Simulation summary

DFT-PBE run on trigonal Li8SiAs (P-3m1) finished: mean atomic volume = 15.8 A^3/atom
HSEsol run on LuCuMg3S5 (P3m1) finished: mean atomic volume = 18.2 A^3/atom
DFT-PBE run on tetragonal LiAlSiS4 (I-4) finished: mean atomic volume = 21.3 A^3/atom
DFT (r2SCAN) run on orthorhombic Mg2GeS4 (Pnma) finished: mean atomic volume = 20.6 A^3/atom